{"compound": "BaP₃", "space_group": "C2/m, No. 12", "method": "DFT-HSE06", "computed band gap [eV]": 1.13}
{"compound": "AcHgRbTe₃", "space_group": "Cmcm, No. 63", "method": "DFT-HSE06", "computed band gap [eV]": 1.77}
{"compound": "SnTe₂Tl₂", "space_group": "Cm, No. 8", "system": "NSP calculation", "method": "r²SCAN+rVV10", "computed band gap [eV]": 0.58}
{"compound": "AuCd₂GaO₄", "space_group": "C2/m, No. 12", "method": "DFT-r2SCAN", "computed band gap [eV]": 0.42}
{"compound": "BrCl₃Cu₃Li", "space_group": "R3m, No. 160", "method": "DFT-HSE06", "computed band gap [eV]": 3.01}
{"compound": "AuLaPt", "space_group": "C2/m, No. 12", "method": "r²SCAN+rVV10", "computed band gap [eV]": 0.00}
{"compound": "K₂S₃", "space_group": "Cmc2₁, No. 36", "method": "DFT-PBE", "computed band gap [eV]": 1.26}
{"compound": "Cu₂Li₄Te₃", "space_group": "I4/mmm, No. 139", "method": "r²SCAN+rVV10", "computed band gap [eV]": 1.68}
{"compound": "Bi₂HgNa₄O₈", "space_group": "P2/m, No. 10", "method": "DFT-r2SCAN", "computed band gap [eV]": 1.23}
{"compound": "Eu₂F₆Sr", "space_group": "Immm, No. 71", "method": "DFT-r2SCAN", "computed band gap [eV]": 0.20}
{"compound": "LaPt₂Sn₂", "space_group": "P6₃/mmc, No. 194", "method": "DFT-r2SCAN", "computed band gap [eV]": 0.00}
{"compound": "Be₂MgN₂", "space_group": "Fddd, No. 70", "method": "DFT-PBE", "computed band gap [eV]": 2.98}
{"compound": "InNbO₄", "space_group": "P2/c, No. 13", "method": "DD-r²SCANH with spin-orbit coupling", "computed band gap [eV]": 5.59}
{"compound": "BrFeS", "space_group": "Pmn2₁, No. 31", "method": "r²SCAN+rVV10", "computed band gap [eV]": 0.91}
{"compound": "Ca2LuNbO6", "space_group": "R3", "method": "r²SCANh", "computed band gap [eV]": 5.18}
{"compound": "Cs₂I₆RbY", "space_group": "Fm3̄m, No. 225", "method": "DFT-HSE06", "computed band gap [eV]": 4.39}
{"compound": "F₂HgK₄O₂", "space_group": "I4/mmm, No. 139", "method": "r²SCANh", "computed band gap [eV]": 3.12}
{"compound": "F₆GeTl₂", "space_group": "P3̄m1, No. 164", "method": "DFT-HSE06", "computed band gap [eV]": 6.25}
{"compound": "InSnGeTe", "space_group": "R-3m", "method": "DFT-HSE06", "computed band gap [eV]": 0.52}
{"compound": "Li₃NbTe₄", "space_group": "P4̄3m, No. 215", "method": "DFT-HSE06", "computed band gap [eV]": 2.17}
{"compound": "Ga₃GdNiZn", "space_group": "Pmma, No. 51", "method": "r²SCAN+rVV10", "computed band gap [eV]": 0.00}
{"compound": "CuK₅Sb₂", "space_group": "R3̄m, No. 166", "method": "HSEsol", "computed band gap [eV]": 1.44}
{"compound": "AlCoSi", "space_group": "Cmce, No. 64", "system": "NSP calculation", "method": "DFT-r2SCAN", "computed band gap [eV]": 0.00}
{"compound": "Al₂O₄Zn spinel", "method": "DFT-HSE06", "computed band gap [eV]": 5.99}